According to LAK on r2SCAN geometries, an O atom (of a hydroxyl; neighbours Ga at 1.86 Å (which has 4 O), Ga at 1.93 Å (4 O); H at 0.997 Å; 1.0 Å from the defect) at interstitial H (charge +1; as a hydroxyl; nearest metals Ga at 2.4 Å, Ga at 2.5 Å, Zn at 2.9 Å, Zn at 3.1 Å and Ga at 3.2 Å) in low-density amorphous InGaZnO4 (5.24 g/cm³) (remark: such values missed their lab check; a learned potential made the glass) has a quadrupole coupling C_Q of ¹⁷O of 7.20 MHz and a field-gradient asymmetry η of 0.51.

According to LAK on r2SCAN geometries, an O atom (bonded to 3 Ga; 2.41 Å from the defect) at interstitial H (charge -1; as H on metal; nearest metals Ga at 1.5 Å, Ga at 2.3 Å, Ga at 3.0 Å, Ga at 3.4 Å and Ga at 3.5 Å) in am-Ga2O3 (remark: such values missed their lab check; a learned potential made the glass; usually not the lowest form at this charge; includes a lasting rearrangement of the glass) has a quadrupole coupling C_Q of ¹⁷O of 6.28 MHz.